First-principles data

Formula, Symmetry, Method, Result
SrPbN2, I-42d, HSE06, ρ 7.322 g cm⁻³; average distance from each atom to its closest neighbor 2.271 angstrom; lattice constant a 6.021 angstrom; lattice parameter c 8.079 angstrom; mean distance between the lead site and the 4 closest atoms 2.174 angstrom
In5N2PSbAs, Cm, r2SCAN, ρ 6.009 g cm⁻³; average distance from each atom to its closest neighbor 2.358 angstrom; lattice constant a 21.24 angstrom; unit cell dimension b 3.981 angstrom; lattice parameter c 5.615 angstrom; angle β between the conventional lattice vectors a and c 105.0 deg